{"formula": "(101) facet of SiO2 in the α-cristobalite phase capped with 4.9 OCH3 per nm²", "case": "C atom (in C2H5S; bonded to 2 H, C and S) of reacted EtSH (split into C3H8S (with CH3 from the slab, with no bond to the surface) and H (on O)), at a coverage of 0.61/nm²", "xc": "r2SCAN+rVV10", "remark": "other products may be lower", "r(C-H) [Å]": 1.09, "bond length d(C-C) [Å]": 1.52, "r(C-S) [Å]": 1.82, "height along the surface normal, measured from the adsorbate-free slab's topmost heavy atom [Å]": 1.0}
{"formula": "C96H54 model of a-C:H at 36 at% H", "case": "reaction C=C + HCl → C(Cl)-CH of one molecule with one C=C bond, at one 1.34 Å bond picked for a low transition state, with the attacked C bonded to 3 C, and the double bond's other C to 1 H and 2 C at angles of 119° and 126° to the bond", "xc": "PBE0-D3(BJ) on r2SCAN+rVV10 geometries", "remark": "the glass is a bond-switching model", "calculated electronic gap of the cell at k = 0 before the gas molecule enters [eV]": 4.30, "calculated supercell band gap at Γ with the unreacted molecule nearby [eV]": 4.22, "calculated gamma-point energy gap of the simulation cell at the TS geometry [eV]": 2.03, "calculated cell bandgap at the Γ point after the reaction [eV]": 4.32}
{"formula": "CoCp2 adsorbed on bare InP(110)", "case": "coverage 0.68 × 10¹⁴ cm⁻², molecular state", "xc": "r2SCAN+rVV10", "net QTAIM charge of the adsorbate [e]": 0.15, "change in vacuum level on adsorption [eV]": -0.98, "magnitude of the net Hirshfeld spin moment on the adsorbate [μB]": 0.85}
{"formula": "Ru(0001) with no preadsorbed species", "case": "band of the antisymmetric C-H stretch of CH3 bonded to Al (2 modes per cell) at the reacting site before the step AlMe2* → AlMe* + Me* (earlier: AlMe3 monomer dissociates at its bond to Me), A_cell = 1.0 nm²", "xc": "DFT (PBEsol)", "remark": "not checked against measurements; one Me had left the Al atom beforehand, which the equation doesn't show; other bonds also changed, which the equation doesn't show", "surface-normal component of the infrared intensity per cell [km/mol]": 0.0}
{"formula": "clean r-TiO2(110)", "case": "reaction MeOH → OMe* + H* (dissociative adsorption), lateral cell area of 1.15 nm²", "xc": "ωB97M-V//r2SCAN+rVV10", "remark": "r2SCAN+rVV10 missed its lab check on barriers; sensitive to the slab's thickness", "surface reaction barrier from the adsorbed reactant, E_act [eV]": 0.30, "apparent barrier referenced to separated reactants [eV]": -1.07, "reverse barrier height E_b,rev [eV]": 0.53}
{"formula": "gas-phase silylation reaction Ga(CH3)3 + Si2Cl6 → Ga(SiCl3)(CH3)2 + SiCl3CH3", "xc": "PW6B95-D3(BJ)//ωB97X-D3(BJ)", "remark": "not checked against measurements", "enthalpy of reaction at 298 K [kJ mol⁻¹]": -57.8}
{"formula": "zirconium disilicide", "sg": "Cmcm", "case": "C49 structure, axes c < a < b, in tension along [100], other stresses relaxed", "xc": "DFT (PBEsol)", "remark": "the same calculation in r2SCAN missed its lab check; in r2SCAN an instability sets in before the peak", "ideal tensile strength σ_ideal at the first Cauchy stress maximum [GPa]": 23.1}
{"formula": "wurtzite GaN with Nd on 25% of the cation sites", "case": "stress-free, one quasi-random Ga36Nd12N48 cell, uniform polarization reversal through the layered hexagonal structure", "xc": "r2SCAN+rVV10", "remark": "4f levels left out", "average volume per cation in the transition-state structure [Å^3]": 26.56, "transition-state c/a ratio": 1.437, "calculated band gap E_g (at the transition state) [eV]": 1.16}
{"formula": "reaction IrCp(CO)2* + O* → Ir(cyclo[CCHCHCHCH])(CO)2* + OH* on Ir(211) precovered with 7.7 O per nm²", "case": "lateral cell area: 1.82 nm²", "xc": "harmonic transition-state theory on optB88-vdW//rev-vdW-DF2", "remark": "the same calculation in rev-vdW-DF2 missed its lab check on clean surfaces' barriers; an adsorbed state may be short-lived; may be too fast, as any rise to the separated fragments isn't counted", "common logarithm of the rate constant of the forward reaction in s⁻¹ per site, at 200 °C and unit coverages": 1.7, "common logarithm of the rate constant of the forward reaction in s⁻¹ per site, at 300 °C and unit coverages": 3.7, "common logarithm of the rate constant of the forward reaction in s⁻¹ per site, at 400 °C and unit coverages": 5.2}
{"formula": "GeSe in the amorphous state", "case": "reaction Ge-Se + HCl → Ge-Cl + H-Se of one molecule with one Ge-Se bond, one representative site, d(Ge–Se) = 2.4 Å, ∠Ge–Se–Ge = 98°, attacked Ge bound to 4 Se, leaving Se to 2 Ge", "xc": "PBE0-D3(BJ) on r2SCAN+rVV10 geometries", "remark": "not checked against measurements; a learned potential made the glass", "encounter complex energy relative to the infinitely separated molecule and glass [eV]": -0.06}
{"formula": "bare AlAs(001)-c(4×4) (β structure)", "case": "reaction Ga(C2H5)3(g) → Ga(C2H5)2* + C2H5* (dissociative adsorption) at the two atoms of one dimer (bare As and bare As), central dimer of the block, 1.28 nm² surface cell", "xc": "r2SCAN+rVV10", "remark": "other bonds change too", "Ga-As internuclear distance across the new bond in the optimized product structure [Å]": 2.50, "C-As internuclear distance across the new bond in the optimized product structure [Å]": 2.01}
{"formula": "zinc-blende ZnS", "case": "C_Zn center", "xc": "hybrid DFT (HSE06)", "remark": "the host's gap may be too narrow", "(2+/1+) thermodynamic transition level above the valence band edge [eV]": 0.70, "(2+/1+) thermodynamic transition level below the conduction band edge [eV]": 2.68}